{"compound": "Sr2WAgO6", "space_group": "C2/m", "system": "uniaxially strained by +2.4% along [001]", "method": "TM", "density of states N(E) averaged over approximately E_F ± 0.2 eV [states/eV per atom]": 0.307}
{"compound": "Na6CdSn2", "space_group": "C2/m", "method": "revTPSS", "density of states N(E) averaged over approximately E_F ± 0.2 eV [states/eV per atom]": 0.142}
{"compound": "Zr3S4SeTe", "space_group": "P3m1", "method": "r2SCAN+D3(BJ)", "density of states N(E) averaged over approximately E_F ± 0.2 eV [states/eV per atom]": 0.194}
{"compound": "Nb3MoRu2", "space_group": "P4/mmm", "system": "uniaxially strained by +1.5% along [001]", "method": "rVV10", "remark": "doubtful: the k-mesh, or the interpolation on it, may be too coarse", "density of states N(E) averaged over approximately E_F ± 0.2 eV [states/eV per atom]": 0.867}
{"compound": "NbPd2", "space_group": "Immm", "system": "at p = 6 GPa", "method": "HSE", "density of states N(E) averaged over approximately E_F ± 0.2 eV [states/eV per atom]": 0.472, "average electron speed at the Fermi level [10⁵ m/s]": 6.974}
{"compound": "WNi4", "space_group": "I4/m", "system": "+3% biaxial strain in the (110) plane", "method": "r²SCAN", "density of states N(E) averaged over approximately E_F ± 0.2 eV [states/eV per atom]": 0.912, "ΔE vs. the undeformed cell [meV per atom]": 20.93, "mean biaxial stress (tension positive) [GPa]": 9.379}
{"compound": "NbCoGa", "space_group": "P-62m", "method": "r²SCAN", "density of states N(E) averaged over approximately E_F ± 0.2 eV [states/eV per atom]": 0.516}
{"compound": "MnAlB", "space_group": "Cmmm", "system": "using the MnGaB cell parameters", "method": "GGA-PBEsol", "density of states N(E) averaged over approximately E_F ± 0.2 eV [states/eV per atom]": 0.494}